Relaxed structures from a DFT study of the aqueous cleavage of the Zn-O bond of Zn(OH)(H2O)2-OZn(OH)(H2O)2 (a cluster model of an oxide of In, Ga, Zn or Sn, such as IGZO or ITO) by HF; 3 further explicit waters

They can include metastable forms and fragments. Learned potentials proposed many of the starting structures.

An intermediate (1 F, 17 H, 10 O and 2 Zn atoms, singlet), relaxed in B3LYP-D4 in a continuum of water:
30
pbc="F F F"
O -0.558 2.337 -0.232
Zn 0.141 0.597 0.819
O 2.1 1.439 1.252
O -1.875 -0.139 0.879
O 0.753 -0.189 -0.984
Zn -0.218 -1.889 -1.453
O 0.296 -3.009 0.085
O -0.39 1.556 2.713
O -2.078 -1.195 -1.461
F 0.323 -2.584 -3.167
O -2.047 1.332 -2.222
O 0.73 -1.184 1.82
O 3.349 -0.246 -0.478
H -1.137 2.893 0.312
H 2.192 2.356 0.949
H 0.196 2.289 2.96
H -1.979 -0.813 1.567
H -2.077 -0.609 -0.002
H -1.285 1.933 2.719
H 0.571 -1.971 1.168
H 3.585 -1.094 -0.073
H -2.777 -1.813 -1.717
H 2.731 0.909 0.698
H 0.625 0.466 -1.684
H -1.601 1.395 -3.08
H -1.124 2.021 -0.995
H -2.094 0.348 -2.016
H 1.677 -1.194 2.024
H -0.418 -3.603 0.354
H 2.389 -0.341 -0.755

An intermediate (1 F, 17 H, 10 O and 2 Zn atoms, singlet), relaxed in B3LYP-D4 in a continuum of water:
30
pbc="F F F"
O -0.469 2.35 -0.15
Zn 0.201 0.685 1.036
O 2.075 1.29 1.275
O -1.8 0.019 0.864
O 0.742 -0.296 -1.103
Zn -0.373 -2.047 -1.47
O 0.186 -3.051 0.098
O -0.472 1.541 2.944
O -2.075 -1.074 -1.455
F 0.147 -2.745 -3.174
O -1.625 1.365 -2.356
O 0.636 -1.231 1.843
O 3.266 -0.2 -0.453
H -0.918 2.038 -0.987
H 3.596 -0.994 -0.005
H 0.157 2.193 3.293
H -1.988 -0.644 1.545
H -1.998 -0.439 -0.024
H -1.32 2.01 2.891
H 0.458 -1.994 1.173
H 2.901 0.41 0.287
H -2.863 -1.59 -1.673
H 2.175 2.222 1.037
H 0.598 0.387 -1.778
H -2.445 1.803 -2.626
H 0.277 2.896 -0.442
H -1.886 0.433 -2.087
H 1.572 -1.301 2.083
H -0.498 -3.668 0.395
H 1.74 -0.371 -0.981

The reactants' complex (1 F, 17 H, 10 O and 2 Zn atoms, singlet), relaxed in B3LYP-D4 in a continuum of water:
30
pbc="F F F"
O 1.911 -1.762 -0.084
Zn -0.716 1.434 -1.618
O 1.109 1.421 -2.662
O -0.502 2.46 0.047
O -0.596 -0.424 -0.893
Zn 0.353 -0.681 0.921
O 1.292 -1.1 2.83
O -1.109 0.651 1.813
O 1.608 1.076 0.839
F 2.9 0.267 -1.293
O -0.841 -2.417 1.36
O -2.901 -1.524 -0.157
O -2.115 1.95 -2.826
H 2.574 -2.13 0.521
H 1.854 0.97 -2.143
H 1.439 2.3 -2.905
H -2.004 0.306 1.677
H -1.033 1.458 1.209
H 1.747 -0.318 3.182
H -0.75 3.393 0.012
H -0.207 -1.021 -1.548
H 0.974 1.794 0.561
H 2.193 0.914 0.055
H 0.677 -1.372 3.53
H -1.047 -2.53 2.301
H -1.711 -2.269 0.906
H -3.251 -2.102 -0.85
H -2.115 -1.059 -0.566
H 2.388 -1.055 -0.618
H -2.122 1.369 -3.6
